GGA-PBEsol gives MnFeCo2 (space group No. 44) a mean atomic volume of 11.2 Å³/atom.
SevenNet-0 (machine-learned potential) gives S substituting for F in CaCuF4 (space group I4/mcm) (1 in 16) a substitutional energy of 4.07 eV.
GGA-PBE predicts that Sc2AlGaO6 (space group No. 146) has a mean atomic volume of 10.6 Å³/atom.
DFT-LDA gives a sheet of β-GaS (space group P63/mmc) (1 layer) (remark: doubtful) a m_e* of 0.21 m_e.